DFT results

TASK gives C on Ga's site with added H near the interface of Si3N4 on the polar faces of GaN (Ga-face GaN(0001)/Si₃N₄, interface no. 1, 5.7 Å on the GaN side) (remark: one site in one model; a metastable level in HSE06; the passivant doesn't stay bonded at the defect; the same calculation in HSE06 missed its lab check) an energy of the +2/+1 transition level relative to the valence-band edge of GaN of 1.99 eV and an energy of the +1/0 transition level relative to the valence-band edge of GaN of 1.75 eV.

HSE06 gives V_N defect in the interface region of SiO₂ on GaN(11̄00) (0.5 angstroms inside the GaN from interface 1, at a site with 3 Ga and 1 Si bonds) (remark: one site in one model; one charge is only metastable; this method missed its lab check) an energy of the -1/-2 transition level relative to the valence-band edge of GaN of 4.13 eV, a (-1/-2) charge transition level below the CBM of GaN of -0.92 eV, an E(-1/-2) − E_V, with E_V of amorphous SiO₂ of 5.03 eV, a depth of the (-1/-2) defect level below the conduction band edge of amorphous SiO₂ of 2.45 eV, an energy of the -2/-3 transition level relative to the valence-band edge of GaN of 4.66 eV and a (-2/-3) charge transition level below the CBM of GaN of -1.45 eV.